At the HSE level, substitutional niobium on the silicon site in β-silicon nitride (charge -1, spin 1, about Cs symmetry, nucleus: Si with 4 N at 1.67 to 1.76 Å, 3.02 Å from the atom with the most spin, mean of 2 alike) (remark: the isotropic part lacks core polarization) shows a weakest principal silicon-29 hyperfine coupling of -9.44 MHz, a ²⁹Si principal hyperfine coupling constant (intermediate in magnitude) of -10.7 MHz and a ²⁹Si A-tensor eigenvalue of greatest magnitude of -11.1 MHz.
According to r²SCAN, an H atom (of a hydroxyl; nearest O at 0.968 and 2.20 Å; its O has Zn at 2.01 Å (which has 4 O), Zn at 2.03 Å (4 O), Zn at 2.07 Å (4 O)) at interstitial H (charge +1; as a hydroxyl; nearest metals Zn at 2.3 Å, Zn at 2.5 Å, Zn at 2.5 Å, Zn at 2.6 Å and Zn at 2.7 Å) in amorphous Ga-Zn oxide (Ga:Zn = 1:5) (remark: such values missed their lab check, which had only other elements; a learned potential made the glass) has a ²H C_Q of 0.292 MHz and an EFG tensor asymmetry of 0.02.
According to optB88-vdW//rev-vdW-DF2, Co(CO)3(NO)* ⟶ Co(CO)3* + NO* on Al/Co-terminated CoAl(110) with a CH3 areal density of 4.4 per nm² (0.91 nm² surface supercell) (remark: the same calculation in rev-vdW-DF2 missed its lab check on clean surfaces' barriers; the layer rearranges into a higher form than its reference, and a lower one may exist; the barrier may be too high, as the path starts above the reactants' lowest state; the saddle has no imaginary mode on a rigid slab) has an activation energy from the adsorbed reactant of 0.74 eV.
According to PBE0-D3(BJ)/SMD//B3LYP-D4, the aqueous oxidation of the Si-Si bond of Si(OH)3-SiH2PH2 (a cluster model of phosphorus-doped silicon) by H2O2 (stepwise oxidative pathway, 1 M etchant, 3 added explicit waters) (remark: this method missed its lab check) has a Gibbs free energy of activation ΔG‡ at 25 °C for the greatest climb from the reactants or any previously reached minimum of 91.6 kJ/mol and a log10 k (Eyring, per bond, k in s⁻¹, 25 °C, 1 M etchant) of -3.3.
According to r2SCAN+rVV10 with HSE06 band edges, Ir on Ge's site in alpha-GeTe [R3m] (in the growth that favours it most, with chemical potentials relative to the elements of -1.45 eV for Ir and -0.08 eV for Ge) (remark: the defect may not keep this charge in a larger cell; not checked against measurements) has a defect formation energy at the valence band maximum (q = -4) of 4.51 eV and a defect formation energy at the valence band maximum (q = -5) of 5.53 eV.
According to GGA-PBEsol, Li and Sc co-doped wurtzite ZnO (16.7% and 16.7% of cation sites, respectively) (no applied stress, one quasirandom Zn32Li8Sc8O48 supercell, single-domain homogeneous reversal by way of the h-BN-type structure) (remark: not checked against measurements) has an activation barrier for ferroelectric switching of 30.6 meV per formula unit, a relative energy of the reversed state (initial state = 0, dopants not redistributed) of 3.1 meV per formula unit and a spontaneous polarization P_s (half the switched charge along c) of 68.6 μC/cm².
According to HSE06 on r2SCAN geometries, a Zn atom (bonded to 4 O; 3.98 Å from the defect) at an O vacancy holding one H (charge +1; as H on metal; the missing O was bonded to 1 In and 2 Zn; nearest metals Zn at 1.7 Å, Zn at 1.7 Å, Zn at 2.8 Å, In at 3.0 Å and In at 3.3 Å) in amorphous In-Ga-Zn oxide (In:Ga:Zn = 1:1:4) (remark: such values missed their lab check; a learned potential made the glass; includes a lasting rearrangement of the glass) has an electric quadrupole interaction constant C_Q(⁶⁷Zn) of 24.0 MHz.
At the r2SCAN+rVV10 level, the band of the Hf-N stretch of NH bonded to C and Hf (mixed with the skeletal bend at C bonded to two C and N; skeletal bend at Hf bonded to N and six O; the lower in wavenumber of 2 such; one mode per cell) at the reacting site after the step OH* + aniline → NHPh* + H2O on hydroxylated monoclinic HfO2(-111) with terminal and bridging OH densities of 2.3 and 2.3 nm⁻² respectively (1.3 nm² supercell) (remark: the product may have lower forms) shows a bond length averaged over the stretching bonds of 2.137 Å and a Cartesian IFC between the bonded atoms in the bond direction of 9.2 eV/Å².
According to DD-r2SCAN, substitutional palladium on the gallium site in gallium phosphide (spin-polarized, total moment 3 μB at charge state 0 and 2 μB at charge state -1) (remark: the spin is unsure) has a transition level ε(-1/0) measured from the VBM of 0.84 eV and a transition level ε(-1/0) measured down from the CBM of 1.51 eV.
At the HSE06 on r2SCAN geometries level, N_C at the C core of the 30° Shockley partial dislocation in silicon carbide [F-43m] (Burgers vector 1/6⟨112⟩, line along ⟨110⟩, glide plane (111), core structure: glide set, with its core atoms paired along the line, one defect per 12.3 Å of line) (remark: the same calculation in r2SCAN missed its lab check in Si) shows a defect–dislocation interaction energy at E_F = E_g/2 above the VBM, attraction counted as positive, charge 0 at the core and +1 in bulk of 0.82 eV and a defect–dislocation interaction energy at defect charge q = +1, with attraction counted as positive of 0.40 eV.
According to RPBE on r2SCAN geometries, the recoil ejection of H2S from the surface of 2D MoS2 (one layer) with added H at 8.6 nm⁻² (whole H2S group kicked along the outward surface normal, 1 S–Mo bond to the surface, group's S atom 0.66 Å below the topmost atom, 1.40 nm² cell, 0 K) (remark: not checked against measurements) has an E_removal (neutral H2S to infinite separation, unrelaxed) of -0.21 eV.
According to ωB97M-V/SMD//B3LYP-D4, the cleavage of the Sc-O bond in Sc(OH)2(H2O)-OSi(OH)3 (a model cluster for Sc silicate) by aqueous H3PO4 (3 additional explicit water molecules, 1 M etchant, pathway in which the metal first binds the incoming group) (remark: this method missed its lab check; the metal has fewer neighbors than in many solids, so may react far more easily than its film; the metal may hold too few waters; ωB97M-V's barriers on metals are below measured ones; forms with a further bridge, which can be much lower, were left out) has a Gibbs free energy of activation ΔG‡ at 25 °C for the greatest climb from the reactants or any previously reached minimum of 52.5 kJ/mol and a log10 k (Eyring, per bond, k in s⁻¹, 25 °C, 1 M etchant) of 3.6.
At the PBEsol ΔSCF on r2SCAN+rVV10 geometries level, a Ti atom (in C9H21O3Ti; bonded to 3 O, and to O of the surface) of the adsorbed product of the step O-H* + Ti(OiPr)4 → O-Ti(OiPr)3* + iPrOH on hydroxylated cubic bixbyite In2O3(111) (3.4 bridging OH/nm²) (adsorbed at a surface density of 0.56 × 10¹⁴ per cm²) (remark: not checked against measurements; the product may have lower forms; less sure for a transition metal in a compound) shows a core-level Ti 2p3/2 binding-energy shift (relative to Ti bonded to 4 O in gaseous Ti(OiPr)4) of -0.88 eV.
At the r2SCAN+rVV10 level, a bilayer of GaSe-type Ga2SeTe (Se-Ga-Ga-Te from the bottom) on ZrSe2 in AbC AccA stacking (stacking listed bottom to top, anions in uppercase, layers strained to a common in-plane lattice constant) (remark: not checked against measurements) shows an interlayer separation measured between the facing planes of atoms of 3.179 Å, a Δφ (electrostatic potential in vacuum, above minus below) of 386.2 mV, a rigid-layer shear mode frequency of 14.1 cm-1, an out-of-plane rigid-layer mode frequency of 27.8 cm-1 and a net number of electrons transferred per unit area from the lower layer to the upper layer of -1.41 ×10¹² cm⁻².
At the r²SCAN level, B substituted at the Ti position in non-crystalline TiSi (averaged over sites) (remark: a learned potential made the glass) shows a Q_B(B) of -1.52 e, a Bader volume of B of 14.3 Å³, an atomic magnetic moment of B of 0 Bohr magnetons and a distance from B to its nearest neighbor of 2.08 Å.
According to r²SCAN, (10-10) cleavage with C replacing N atoms at the fracture plane in tantalum nitride [P-6m2] (WC-type structure, 2.95 C per nm² or 1 per 4 primitive cells of the plane, neutral cell, cut between atomic planes 1.70 Å apart, with N outermost on one side and Ta on the other, with C on the relaxed surface after cleaving) (remark: r2SCAN probably overstates the clean faces' magnetism; the clean faces are a reconstruction, which may need heat to form) has a work function φ (of the face with C, on the side cut with Ta outermost) of 4.07 eV.
At the r²SCAN level, a Zn atom (bonded to 4 O; 3.31 Å from the defect) at an O vacancy holding one H (charge -1; as H on metal; the missing O was bonded to 1 In and 3 Zn; nearest metals Zn at 1.9 Å, Zn at 2.0 Å, Zn at 2.1 Å, In at 2.6 Å and Zn at 3.1 Å) in a-InZnO (In:Zn = 1:5) (remark: not checked against measurements; a learned potential made the glass; metals trap two of the electrons, and in HSE06 such forms are almost never as stable as charge +1; without the cell's charged background, about 0.2 eV higher per unit of positive charge; with the core hole its sign may differ) shows an initial-state ΔBE(Zn 1s) vs. the Zn mean in the defect-free film of -0.10 eV and an initial-state contribution to the Zn 1s binding energy shift, referenced to the same atom with no defect present of 0.06 eV.
At the G0W0@ωB97X-D3(BJ)//ωB97X-D3(BJ) level, gaseous Ta(NtBu)(OH)2 (name: (tert-butylimido)dihydroxotantalum) (remark: not checked against measurements) shows an electron binding energy of occupied level 19, numbered downward from the highest with degenerate levels taken together of 26.3 eV and an electron binding energy of occupied level 20, numbered downward from the highest with degenerate levels taken together of 30.2 eV.
According to r2SCAN+rVV10, the reaction PH2C(CH3)3(g) → PHC(CH3)3* + H* (dissociative adsorption; PHC(CH3)3 goes to the Si rest atom and H to the Si adatom) at an adatom and the nearest rest atom (bare Si and bare Si) on clean silicon (111) surface with a 2×2 array of adatoms (surface cell area 1.54 nm²) (remark: this method missed its lab check on barriers; the path was followed in a higher electronic state; the surface has already gained unpaired spins) has an E_a (relative to the adsorbed state) of 0.30 eV.
According to r2SCAN + T-matrix and Boltzmann transport, substitutional magnesium on the zinc site in indium gallium zinc oxide [R3m] (ordered cell, neutral defect density 1e20 cm⁻³) (remark: this method missed its lab check; the real, disordered material conducts heat much less well) has a lattice contribution to the thermal conductivity in the c direction at room temperature of 16.8 W m⁻¹ K⁻¹.
According to r²SCAN, nickel monoaluminide [Pm-3m] (under uniaxial tension along [210], all other stress components relaxed) (remark: past the first instability in r2SCAN) has an ε_trans (⊥ load, ⊥ [001]) at ε_axial = +30% of -7.2 %, an ε_trans (⊥ load, ⊥ [001]) at ε_axial = +32.5% of -7.8 %, an ε_trans (⊥ load, ⊥ [001]) at ε_axial = +35% of -8.4 %, an ε_trans (⊥ load, ⊥ [001]) at ε_axial = +37.5% of -9.0 %, an ε_trans (⊥ load, ⊥ [001]) at ε_axial = +40% of -9.6 % and an ε_trans (⊥ load, ⊥ [001]) at ε_axial = +42.5% of -10.2 %.
According to a mean-field microkinetic model on optB88-vdW//rev-vdW-DF2 (worse than guessing on published processes), thermal ALD of ZrAl3 on Al-terminated D023-ZrAl3(110) from Zr(N(CH3)2)3Cp, then Al(CH3)2Cl, then H2 (doses: 10 Pa for 2 s then 100 Pa for 10 s then 100 Pa for 10 s, with 5 s purges) (remark: this model missed its lab check; the model has no sink for the precursor's carbon, so any that stays limits growth; etching, with solid ZrC favoured; that may be false, as this functional puts deposition too far uphill; the amount may depend on the film's assumed reach; etching may be this functional's error) has a net GPC (Al, 400 °C) of -11 atoms/nm² and a net GPC (Zr, 400 °C) of -3.7 atoms/nm².
According to DD-PBE0 on HSE06 geometries, the complex formed by substitutional tin on the silicon site and lithium in an interstitial position in quartz (silica) [P3_221] (charge 0, spin 1/2, about C1 symmetry, nucleus: O with 2 Si at 1.61 Å, 3.24 Å from the atom with the most spin) has an isotropic ¹⁷O hyperfine constant A_iso of -32.6 MHz, a ¹⁷O dipolar hyperfine coupling T (A∥ = a_iso + 2T) of -3.47 MHz, an eQV_zz/h at the ¹⁷O nucleus of -5.65 MHz and an atomic spin population (Voronoi partitioning) of 0.058 electrons.
At the r2SCAN on HSE06 geometries level, the complex formed by substitutional calcium on the gallium site and fluorine in an interstitial position in gallium nitride (charge -1, spin 1/2, about C1 symmetry, nucleus: F with 3 Ga at 2.00 to 2.19 Å, 1 Ca at 2.19 Å and 1 N at 2.25 Å, part of the defect, 2.25 Å from the atom with the most spin) (remark: in a test radical the isotropic part was over 25% off the all-electron value) shows a Fermi contact hyperfine constant for ¹⁹F of 79.9 MHz and a ¹⁹F axial hyperfine parameter (A∥ − a_iso)/2 of 83.0 MHz.